First-principles data

Crystal; Space group; System; Theory; Remark; Result
RuBi4I2; I4/m, #87; -; r²SCAN + spin-orbit coupling; The undoped crystal's own electrons and holes change the coefficient by 10 μV/K or more up to 10¹⁹ per cm³ at 600 K and up to 10²⁰ at 900 K, and the second set's often at heavier doping and lower temperature too. Those values, of which some even have their sign reversed, hang on the gap, and on giving electrons and holes the same relaxation time. r2SCAN usually makes a gap too narrow. HSE06 gives these bands a gap of 0.83 eV; intrinsic S at T = 300 K (DOS scattering model) -985 μV/K
a-O-Te (33.3 at.% Te, balance O); -; C(i); HSE; "this method failed its lab check; a learned potential made the glass; the carrier often lies away from the defect"; "CTL standard deviation across sites, (+4/+3), relative to E_VBM 0.51 eV; CTL standard deviation across sites, (+2/+1), relative to E_VBM 0.41 eV"
a-Se0.639Sb0.23S0.071Si0.06; -; -; HSE; "a learned potential made the glass; the network and its density may be an artifact of the potential"; calculated energy gap excluding band tails 2.214 eV
Ni2W(CN)8; I4/mcm, #140; for T = 300 K; r²SCAN; -; "upper cut-off frequency enclosing 50% of the integrated spectral thermal conductivity κ(ω) for 100 nm grains 74 cm-1; upper cut-off frequency enclosing 90% of the integrated spectral thermal conductivity κ(ω) for 100 nm grains 308 cm-1"